Computed values

## Sc2In3Ga2N7 [I4mm, tetragonal]
PET-OMat-S (machine-learned potential) results
lowest zone-centre optic mode frequency (negative when imaginary): -174.0 1/cm